Crystal  Symmetry  Case  Theory  Remark  Result
trigonal Lu-Au-In compound LuAuIn  P31m, #157  Cd_Au center (next to 3 In and 6 Lu), substituted fraction x = 1/9  PBEsol  -  density of states within about 0.4 eV of the Fermi energy 0.304 states/eV per atom
orthorhombic Zn6SSe5  Pmm2, #25  As_Se center (site 2 of 3), substituted fraction x = 1/10  HSE06  -  calculated largest eigenvalue gap in the neighborhood of the Fermi level 1.690 eV; calculated electronic gap between occupied and empty levels 0.000 eV
trigonal HfSnS2Te2  P-3m1, #164  I_S center, substituted fraction x = 1/8  r2SCAN+D3(BJ)  -  density of states within about 0.4 eV of the Fermi energy 0.280 states/eV per atom
CaYAu2Ga4  Amm2  neutral Ga vacancy (site 1 of 2), 32-atom cell, from the pure elements  r2SCAN  -  formation energy 1.29 eV
ScGe2TaO8  I-4m2  neutral Ge vacancy (site 1 of 2), 24-atom cell  B1WC  -  calculated largest eigenvalue gap in the neighborhood of the Fermi level 2.649 eV; calculated electronic gap between occupied and empty levels 1.602 eV; total magnetization of the cell 4 μ_B
B-Ta2O5  C2/c  (110) surface, 9.1 Å film  MS2  doubtful: it includes the strain energy of another functional's geometry  E_surf 1.05 J m-2
YbCu2Si2  -  (100) film, about 8 Å thick, with Au for the outermost Cu  r2SCAN  -  density of states within about 0.2 eV of the Fermi energy 0.395 states/eV per atom
tetragonal Ti-Cu-Al compound Ti3Cu2Al  P4/mmm, #123  Co_Cu center, substituted fraction x = 1/8  r2SCAN  -  ΔE_sub -0.74 eV
trigonal strontium aluminum hydride (SrAl2H2)  P-3m1, #164  (11-20) slab, 13.5 Å thin film  r2SCAN  -  workfunction 3.83 eV
trigonal titanium tantalum boride (Ti2TaB6)  P-31m, #162  V_Ti^0 center, pure-element reservoirs, 54-atom supercell  r2SCAN  -  formation energy 3.55 eV
LuCuO2  P63/mmc  neutral He interstitial, 32-atom cell, from the pure elements  HSE06  -  formation energy 0.86 eV
(010)-oriented orthorhombic GeSiO4 surface  Cmmm, #65  12.3 Å thin film  r2SCAN+D3(BJ)-ATM  -  calculated direct gap Eg,dir 3.204 eV